We ran r2SCAN meta-GGA on In2 O1 Sc6 [No. 225] (remark: without LO-TO splitting) and found that its highest Γ-point phonon frequency is 399 1/cm.

We ran MACE-MPA-0 (machine-learned potential) on Mg2 N1 Sc6 [No. 225] (remark: without LO-TO splitting) and found that its highest Γ-point phonon frequency is 391 1/cm.

When Al1 Si1 Ti2 [No. 123] is calculated with r2SCAN meta-GGA (remark: without LO-TO splitting), the highest Γ-point phonon frequency is 361 1/cm.

We ran SevenNet-0 (machine-learned potential) on Au1 Pd3 [No. 139] (remark: without LO-TO splitting) and found that its highest Γ-point phonon frequency is 157 1/cm.

We ran r2SCAN meta-GGA on AlSbO<sub>4</sub> (aluminum antimonate) [No. 4] (remark: without LO-TO splitting) and found that its highest Γ-point phonon frequency is 1042 1/cm.

We ran PET-MAD-S 1.6+D3(BJ) (machine-learned potential) on SnCl4 [C2/c] (at 3 GPa) (remark: without LO-TO splitting) and found that its highest Γ-point phonon frequency is 409 1/cm.

We ran DFT (PBEsol) on Ti2Ge [P63/mmc] (remark: without LO-TO splitting) and found that its highest Γ-point phonon frequency is 314 1/cm.

We ran DFT-LDA on RbNa2As [Fm-3m] (remark: without LO-TO splitting) and found that its highest Γ-point phonon frequency is 162 1/cm.

We ran r2SCAN meta-GGA on O6 Sc3 Y1 [No. 156] (remark: without LO-TO splitting) and found that its highest Γ-point phonon frequency is 624 1/cm.

When Cu2 Hg1 S2 Se1 Si1 Te1 [No. 8] (-0.5% uniaxial strain along [100]) is calculated with SevenNet-l3i5 (machine-learned potential) (remark: without LO-TO splitting), the highest Γ-point phonon frequency is 449 1/cm.

We ran DFT (PBEsol) on Cu1 Li1 Mg1 S4 Sn1 [No. 82] (remark: without LO-TO splitting) and found that its highest Γ-point phonon frequency is 389 1/cm.

We ran r2SCAN meta-GGA on NiCoGa2 [P4/mmm] (remark: without LO-TO splitting) and found that its highest Γ-point phonon frequency is 245 1/cm.

When Na2AlGaS4 [I-42m] is calculated with WC (remark: without LO-TO splitting), the highest Γ-point phonon frequency is 454 1/cm.

We ran DFT (PBEsol) on ordered Zr<sub>0.5</sub>Ti<sub>0.5</sub>Ni<sub>3</sub> [No. 65] (remark: without LO-TO splitting) and found that its highest Γ-point phonon frequency is 266 1/cm.

We ran PET-OMAD-S+D3(BJ) (machine-learned potential) on Mo1 S4 Te4 W3 [No. 156] (-1% biaxial strain in the (0001) plane) (remark: without LO-TO splitting) and found that its highest Γ-point phonon frequency is 422 1/cm.

When Ba1 Rh2 Sn2 [No. 139] is calculated with DFT (PBEsol) (remark: without LO-TO splitting), the highest Γ-point phonon frequency is 223 1/cm.